Calculated properties

r²SCAN predicts that Ca<sub>2</sub>Ni<sub>7</sub>GaP<sub>3</sub> in I-4m2, #119 has a bulk modulus of 141 GPa.

r²SCAN predicts that Mg<sub>3</sub>Pd<sub>4</sub>Sb in R-3m, #166 has a bulk modulus of 112 GPa.

r²SCAN+rVV10 predicts that Ca2GeSe4 in Ama2 has a bulk modulus of 37 GPa.

r²SCAN+U predicts that CrTiF6 in P-1 has a bulk modulus of 32 GPa.

r²SCAN gives Zr<sub>2</sub>CoBi in P2<sub>1</sub>/m, #11 a bulk modulus of 104 GPa.

r²SCAN predicts that ZrV<sub>2</sub>P in Cmcm, #63 has a bulk modulus of 175 GPa.

r²SCAN gives Sc<sub>6</sub>MgHf in P4/mmm, #123 a bulk modulus of 57 GPa.

r²SCAN+rVV10 gives nitronium nitrate (nitrogen(V) oxide) a bulk modulus of 27 GPa.

r²SCAN predicts that Y2IrZn in P21/m has a bulk modulus of 86 GPa.

r²SCAN gives YScZn<sub>2</sub> in P4/mmm, #123 a bulk modulus of 74 GPa.

r²SCAN gives VW<sub>5</sub>Mo<sub>2</sub> in I4/mmm, #139 a bulk modulus of 296 GPa.

r²SCAN+rVV10 gives YBi2Cu2O4S2 in I4/mmm a bulk modulus of 83 GPa.